Simulation summary

According to one-shot HSE06 on r²SCAN+rVV10 orbitals and geometries, a free-standing (111) film of 5 cation layers cut from polar orthorhombic (Pca21) HfO2 (polar axis c, with 1 × (O added as a peroxide) on each face per 45 Å² cell) (remark: not checked against measurements) has an energy of the parent bulk crystal relative to the bulk monoclinic (P21/c) phase of 71.9 meV per cation and an ionization potential change ΔI compared with the bare slab (bulk valence band top to vacuum level, both faces averaged) of 0.29 eV.
At the LDA on r²SCAN+rVV10 geometries level, a vacuum-separated Hf0.5Zr0.5O2 (112) slab containing 8 cation planes and constructed from the tetragonal structure (space group P42/nmc) (indexed on a 3.6 × 3.6 × 5.2 Å cell, Hf and Zr in alternate planes, with 1 HF taken up on each face per 37 Å² cell) (remark: not checked against measurements) shows an energy of the parent bulk crystal relative to the bulk monoclinic (P21/c) phase of 84.7 meV per cation.
According to r²SCAN+rVV10, a vacuum-separated ZrO2 (110) slab containing 6 cation planes and constructed from the tetragonal structure (space group P42/nmc) (indexed on a 3.6 × 3.6 × 5.2 Å cell, with 2 HCl taken up on each face per 26 Å² cell) (remark: not checked against measurements) has an energy of the parent bulk crystal relative to the bulk monoclinic (P21/c) phase of 60.9 meV per cation.